Simulation summary

RuCa$_{3}$ [Pnma] by r2SCAN → distance between the nearest calcium and ruthenium atoms 2.85 Å
Rb$_{6}$BrCl$_{2}$F$_{3}$ [C2/m] by r2SCAN+rVV10 → distance between the nearest rubidium and fluorine atoms 2.83 Å, distance between the nearest rubidium and chlorine atoms 3.22 Å, distance between the nearest rubidium and bromine atoms 3.28 Å
Mo$_{13}$Ti$_{2}$ [P-1] by r2SCAN → closest Mo–Mo contact distance 2.69 Å, distance between the nearest titanium and molybdenum atoms 2.73 Å
Fr4Pb3Cl10 [I4/mmm] by r2SCAN+rVV10 → distance between the nearest lead and chlorine atoms 2.81 Å, distance between the nearest francium and chlorine atoms 3.45 Å
Sb$_{2}$S$_{3}$O$_{12}$ [P2$_{1}$/c] by r2SCAN → distance between the nearest sulfur and oxygen atoms 1.44 Å, distance between the nearest antimony and oxygen atoms 2.03 Å
RbCdAsO4 [R-3] by r2SCAN → distance between the nearest arsenic and oxygen atoms 1.67 Å, distance between the nearest cadmium and oxygen atoms 2.27 Å, distance between the nearest rubidium and oxygen atoms 2.80 Å
AgPt$_{12}$Mn$_{3}$ [P4/mmm] by r2SCAN → distance between the nearest manganese and platinum atoms 2.75 Å, closest Pt–Pt contact distance 2.75 Å, distance between the nearest platinum and silver atoms 2.77 Å
Al$_{2}$Ti$_{8}$C$_{3}$N$_{3}$ [P-3m1] by r2SCAN → distance between the nearest titanium and carbon atoms 2.06 Å, distance between the nearest titanium and nitrogen atoms 2.08 Å, distance between the nearest titanium and aluminum atoms 2.84 Å
UK$_{2}$Sb$_{2}$S$_{6}$ [C2/m] by r2SCAN+rVV10 → distance between the nearest uranium and sulfur atoms 2.68 Å, distance between the nearest antimony and sulfur atoms 2.70 Å, distance between the nearest potassium and sulfur atoms 3.18 Å
Co$_{2}$ZrHfSb$_{2}$ [Pm] by r2SCAN → distance between the nearest cobalt and antimony atoms 2.60 Å, distance between the nearest hafnium and cobalt atoms 2.61 Å, distance between the nearest zirconium and cobalt atoms 2.62 Å
Zn$_{8}$AuZr$_{3}$ [R3m] by r2SCAN → closest Zn–Zn contact distance 2.54 Å, distance between the nearest zirconium and zinc atoms 2.97 Å, distance between the nearest gold and zinc atoms 3.01 Å
MnK$_{2}$H$_{9}$ [P-62m] by r2SCAN → distance between the nearest manganese and hydrogen atoms 1.52 Å, distance between the nearest potassium and hydrogen atoms 2.61 Å
InFe$_{2}$I$_{6}$Cl$_{2}$ [P1] by r2SCAN+U+rVV10 → distance between the nearest iron and chlorine atoms 2.14 Å, distance between the nearest iron and iodine atoms 2.60 Å, distance between the nearest indium and iodine atoms 2.83 Å
Ca6ZnSi2 [Immm] by r2SCAN → closest Si–Si contact distance 2.41 Å, distance between the nearest calcium and silicon atoms 2.99 Å, distance between the nearest calcium and zinc atoms 3.25 Å
Mg14AlSn [Amm2] by r2SCAN → distance between the nearest magnesium and aluminum atoms 3.09 Å, closest Mg–Mg contact distance 3.10 Å, distance between the nearest magnesium and tin atoms 3.11 Å
Y2AsO [R-3m] by r2SCAN → distance between the nearest yttrium and oxygen atoms 2.55 Å, distance between the nearest yttrium and arsenic atoms 2.78 Å